First-principles data

compound; space group; system; method; remark; result
tetragonal InAlBi2; I-42d; -; HSE06; -; calculated electronic gap between occupied and empty levels 0.108 eV
Ba2CoReO6; Fm-3m; neutral Co-on-Re antisite, 40-atom cell; WC; "not the ground state; doubtful: the moment doesn't fit the electron count, so bands are partly filled on this k-mesh"; calculated electronic gap between occupied and empty levels 0.000 eV
tetragonal In5Ga2As7; I-4m2; -; PBEsol; -; calculated electronic gap between occupied and empty levels 0.000 eV
monoclinic GaAl4P4As; Cm; neutral vacant P site (VP) (site 1 of 4), periodic cell with 30 atoms; HSE06; -; calculated electronic gap between occupied and empty levels 0.000 eV
trigonal WMo3Se7Te; P3m1; Bi atom occupying a W lattice site (BiW), substitution level 1/4; MS0; doubtful: the moment doesn't fit the electron count, so bands are partly filled on this k-mesh; calculated electronic gap between occupied and empty levels 0.000 eV
triclinic Zr2TiPdNi3As4; P1; -; r²SCAN+rVV10; -; calculated electronic gap between occupied and empty levels 0.000 eV
monoclinic In2AlGa5As6Sb2; Pm; dopants on nearby sites; r2SCAN; -; calculated electronic gap between occupied and empty levels 0.000 eV
monoclinic Hg13Bi2Se9Te6; Cm; pair arrangement: intermediate; r2SCAN; -; calculated electronic gap between occupied and empty levels 0.000 eV
orthorhombic Ba2MgAs2; Cmc2_1; Cs atom occupying a Ba lattice site (CsBa) (7-fold site), substitution level 1/12; HSE06; -; calculated electronic gap between occupied and empty levels 0.000 eV
triclinic NaC4N3; P-1; B atom occupying a C lattice site (BC) (site 2 of 4), with 12.5% boron; DD-r²SCANH; -; calculated electronic gap between occupied and empty levels 0.000 eV
Sr4Sn4O11; Pm; As substituting for Sn (5-fold site), 1 in 8; HSE06; -; calculated electronic gap between occupied and empty levels 0.000 eV
monoclinic SrBi2O4; C2/m; Ru atom occupying a Bi lattice site (RuBi) (site 2 of 2), substitution level 1/8; MVS; -; calculated electronic gap between occupied and empty levels 0.823 eV
monoclinic NiC2N2S2; C2/m; -; LDA; -; calculated electronic gap between occupied and empty levels 0.022 eV
monoclinic CaMoSiO5; C2/c; neutral vacant O site (VO) (site 3 of 3), periodic cell with 32 atoms; HSE06; -; "calculated electronic gap between occupied and empty levels 1.078 eV; largest atomic spin magnetic moment 1.211 μB"
tetragonal Cd2SeTe; I-42d; Bi atom occupying a Te lattice site (BiTe), substitution level 1/8; DD-RSH-CAM; -; "calculated electronic gap between occupied and empty levels 0.000 eV; largest atomic spin magnetic moment 0.324 μB"
2H-GaAs; -; Ti atom occupying a Ga lattice site (TiGa), substitution level 1/24; RS-DDH; -; "calculated electronic gap between occupied and empty levels 1.055 eV; cell spin magnetic moment 1 μB; largest atomic spin magnetic moment 0.831 μB"
tetragonal Sr2As; I4/mmm; neutral As self-interstitial (As_i), periodic cell with 30 atoms; r²SCAN+D3(BJ); -; calculated electronic gap between occupied and empty levels 0.000 eV
triclinic RhSi3As2; P1; Fe atom occupying a Rh lattice site (FeRh) (site 2 of 2), substitution level 1/6; PBEsol; -; calculated electronic gap between occupied and empty levels 0.000 eV
tetragonal BaTb2PdO5; P4/mbm; -; HSE06; -; "calculated electronic gap between occupied and empty levels 3.911 eV; largest atomic spin magnetic moment 5.886 μB"
hexagonal MgZn2S3; P6_3mc; neutral Mg self-interstitial (Mg_i), periodic cell with 36 atoms; DSH; -; calculated electronic gap between occupied and empty levels 2.005 eV
AuRbTe; P6₃/mmc; K substitutional on Rb, site fraction 1/8; vdW-DF; -; calculated electronic gap between occupied and empty levels 0.000 eV
tetragonal Cd2Hg2ZnS5; I-4m2; As atom occupying a S lattice site (AsS) (next to 2 Hg and 2 Zn), with 20% arsenic; TASK; -; calculated electronic gap between occupied and empty levels 0.000 eV
Sn7Si5; Pm; -; SCAN+rVV10; -; calculated electronic gap between occupied and empty levels 0.087 eV
rhombohedral LiSnAs; R-3m; -; N12; -; calculated electronic gap between occupied and empty levels 0.000 eV
monoclinic Pb7SnS6Se2; P2/m; -; PBEsol; -; calculated electronic gap between occupied and empty levels 0.066 eV
trigonal In5GaP4As2; P3m1; neutral As-on-P antisite defect (AsP) (site 2 of 4), periodic cell with 36 atoms; PBEsol; -; calculated electronic gap between occupied and empty levels 0.126 eV
CdZn4SeTe4; Cm; Sb substituting for Cd, 1 in 5; B3LYP; -; "calculated electronic gap between occupied and empty levels 1.343 eV; cell spin magnetic moment 1 μB; largest atomic spin magnetic moment 0.435 μB"
HfSnO4; Pmmm; La substituting for Hf (site 2 of 2), 1 in 4; HSE06; -; calculated electronic gap between occupied and empty levels 0.000 eV
rock-salt SnSe; Fm-3m; As atom occupying a Sn lattice site (AsSn), substitution level 1/16; PBEsol; -; calculated electronic gap between occupied and empty levels 0.000 eV
Al4GeSiO10; Amm2; N substituting for O (site 4 of 6), 1 in 30; PBEsol+D3; -; calculated electronic gap between occupied and empty levels 1.069 eV
B20 RuGe; -; -; r2SCAN; -; calculated electronic gap between occupied and empty levels 0.182 eV
Si6CGe5; C222; neutral Ge interstitial, 24-atom cell; PBEsol; -; calculated electronic gap between occupied and empty levels 0.000 eV